Computed values

We ran r²SCAN+rVV10 on a free-standing (100) film of 8 cation layers cut from tetragonal (P42/nmc) Hf0.5Zr0.5O2 (indexed on a 3.6 × 3.6 × 5.2 Å cell, Hf and Zr in alternate planes, with 1 NH3 taken up on each face per 37 Å² cell) (remark: not checked against measurements; it may have no barrier to the lower form; only metastable) and found that its effective coordination number in cation layer 1 (counted from the surface, mean of both faces) is 5.9, its effective coordination number in cation layer 2 (counted from the surface, mean of both faces) is 7.0, its effective coordination number in cation layer 3 (counted from the surface, mean of both faces) is 6.4 and its effective coordination number in cation layer 4 (counted from the surface, mean of both faces) is 6.6.